Computed values

Calculations on the (001) face of Cu<sub>2</sub>RhSe<sub>4</sub> (#10) (11.4 Å slab) with HSE06 hybrid DFT yield a WF of 5.38 eV.
Calculations on a neutral indium self-interstitial in Ag<sub>5</sub>ZnIn (#123) (28-atom simulation cell, with respect to the elemental phases) with HSE06 hybrid DFT (remark: doubtful: it includes the strain energy of another functional's geometry) yield a formation energy of -0.79 eV.
With r2SCAN-L, we obtain for PtNiCuRu (#44) (remark: doubtful: it includes the strain energy of another functional's geometry) an E<sub>f</sub> of 0.13 eV atom⁻¹.
With DFT-LDA, we obtain for the (100) surface of Ca3Ag2F8 (P2/m) (6.7 Å film) (remark: doubtful: it includes the strain energy of another functional's geometry) a surface formation energy of 0.36 J m⁻².
With PET-OMAD-S (machine-learned potential), we obtain for the (100) surface of ScHfAg (Pnma) (9.5 Å film) a surface formation energy of 1.73 J m⁻².
With r2SCAN meta-GGA, we obtain for the (110) surface of Hf2NiAg3 (P4mm) (4.8 Å film) (remark: doubtful: it includes the strain energy of another functional's geometry) a surface formation energy of 1.44 J m⁻².
With r2SCAN meta-GGA, we obtain for MoW<sub>2</sub>Al<sub>3</sub>O<sub>12</sub> (#12) an average volume per atom of 10.0 Å^3/atom.
With DFT (PBEsol), we obtain for the (100) surface of Ba8Mg (I4/mmm) (14.2 Å film) a density of states N(E) averaged over approximately E<sub>F</sub> ± 0.2 eV of 1.496 states/eV per atom.
With r2SCAN meta-GGA, we obtain for Fe<sub>6</sub>BGe<sub>2</sub> (#189) a density of states N(E) averaged over approximately E<sub>F</sub> ± 0.4 eV of 0.452 states/eV per atom, a spin polarisation near the Fermi level of -62.24 % and a maximum atom-resolved spin moment of 2.550 μB.
With r2SCAN meta-GGA, we obtain for ordered Hf<sub>2</sub>Ir<sub>2</sub>CoNiAl<sub>0.5</sub>Ga<sub>1.5</sub> (#42) a density of states N(E) averaged over approximately E<sub>F</sub> ± 0.4 eV of 0.415 states/eV per atom, a spin polarisation near the Fermi level of 26.66 % and a maximum atom-resolved spin moment of 1.413 μB.
With r2SCAN+SOC, we obtain for the (010) surface of Rh6Zn5B (Immm) (8.9 Å film) (remark: doubtful: it includes the strain energy of another functional's geometry) a surface formation energy of 1.93 J m⁻².
Calculations on TiNbNi (Ima2) with SG4 yield a density of states N(E) averaged over approximately E<sub>F</sub> ± 0.4 eV of 1.140 states/eV per atom.
With r2SCAN meta-GGA, we obtain for the (100) face of AlB<sub>2</sub>N<sub>2</sub>P (#119) (8.9 Å slab) an E<sub>vac</sub> − E<sub>CBM</sub> of 3.70 eV.
With HSE06 hybrid DFT, we obtain for the neutral hydrogen interstitial in RbLiSnF<sub>6</sub> (#149) (27 atoms per supercell) (remark: doubtful: two programs disagree under PBEsol) a maximum atom-resolved spin moment of 0.173 μB.
With TM, we obtain for PbGeO4 (Pnc2) an average volume per atom of 11.6 Å^3/atom.
With HSE06 hybrid DFT, we obtain for the (010) face of TiVO<sub>4</sub> (#44) (7.5 Å slab) a magnetization M of 0.17 μB per atom.
Calculations on Co<sub>3</sub>GaAl<sub>2</sub> (#123) with r2SCAN meta-GGA yield a density of states N(E) averaged over approximately E<sub>F</sub> ± 0.4 eV of 0.500 states/eV per atom.
Calculations on a neutral Pt-on-Se antisite (next to 3 Sn) in SnPtSe4 (P-3m1) (24-atom cell) with rev-vdW-DF2 yield an average nearest-neighbor outward relaxation at the defect site of -0.191 Å and a maximum host-atom displacement of 0.275 Å.
With HSE06 hybrid DFT, we obtain for Lu substituting for Mg (4-fold site) in Mg2Mo3O8 (P63mc) (1 in 4) (remark: doubtful: this method may have relaxed the cell to another structure than the given one) a computed width of the largest electronic gap close to E<sub>F</sub> of 1.311 eV and a computed ε(lowest unoccupied) − ε(highest occupied) of 0.000 eV.
Calculations on a neutral gallium vacancy in Y<sub>2</sub>ScGaN (#123) (30 atoms per supercell) with r2SCAN meta-GGA yield an average nearest-neighbor outward relaxation at the defect site of 0.050 Å and a maximum host-atom displacement of 0.543 Å.
Calculations on the (10-10) face of Pd<sub>2</sub>NiTe<sub>6</sub> (#162) (17.9 Å slab) with HSE06 hybrid DFT (remark: doubtful: it includes the strain energy of another functional's geometry) yield a surface formation energy of 0.54 J m⁻².
With PET-OMat-S (machine-learned potential), we obtain for Hf<sub>2</sub>GaN (#166) an average volume per atom of 15.6 Å^3/atom.
With r2SCAN+SOC, we obtain for the (100) face of Ba<sub>3</sub>Pd<sub>2</sub>Ga<sub>2</sub> (#71) (10.9 Å slab) a WF of 2.54 eV.
With MN12-L, we obtain for substitutional titanium on the silicon site in SiN<sub>2</sub> (#205) (site fraction 1/16) (remark: doubtful) a computed width of the largest electronic gap close to E<sub>F</sub> of 3.135 eV.
With vdW-DF-cx, we obtain for a two-dimensional structure of KOsOBr<sub>4</sub> (#12) (2L) (remark: doubtful) a density of states N(E) averaged over approximately E<sub>F</sub> ± 0.2 eV of 1.000 states/eV per atom and a maximum atom-resolved spin moment of 0.000 μB.
Calculations on triclinic Re₂SSeTe₂ (P-1) with rVV10 yield an orientationally averaged effective hole mass (harmonic average) of 0.577 m₀, an isotropic shear modulus μ (Hill approximation) of 29.07 GPa, a Hill-averaged Young's modulus of 73.02 GPa and a Poisson's ratio (Voigt–Reuss–Hill average) of 0.256.
Calculations on substitutional bismuth on the calcium site in CaLaCuSSe<sub>2</sub> (#63) (site fraction 1/6) with vdW-DF2 (remark: doubtful: it includes the strain energy of another functional's geometry) yield a substitutional energy of 4.82 eV.
With DFT (PBEsol), we obtain for Li substituting for Co in Na2CoSe2 (Ibam) (1 in 6) (remark: not the ground state) a lattice parameter a of 6.393 Å, a unit-cell edge length b of 11.88 Å, a c-axis lattice parameter of 5.814 Å, an average distance from the dopant site to its 4 nearest neighbors of 2.475 Å and a ΔV<sub>atom</sub>/V<sub>atom</sub> of 1.478 %.
With DFT (PBEsol), we obtain for the (001) face of TiTaGe (#139) (21.2 Å slab) a WF of 3.69 eV.
With r2SCAN meta-GGA, we obtain for a neutral aluminum-on-nickel antisite defect in LaNi<sub>2</sub>Al<sub>3</sub> (#191) (54 atoms per supercell) an average nearest-neighbor outward relaxation at the defect site of 0.125 Å and a maximum host-atom displacement of 0.171 Å.
With BEEF-vdW, we obtain for the (11-20) face of CoPdNi<sub>3</sub> (#160) (7.6 Å slab) (remark: doubtful: it includes the strain energy of another functional's geometry) a surface formation energy of 1.82 J m⁻².
Calculations on Ga substituting for Hg (site 3 of 3) in CdHg3ZnS5 (Cm) (1 in 9) with DFT-LDA (remark: doubtful: it includes the strain energy of another functional's geometry) yield a substitutional energy of -0.74 eV.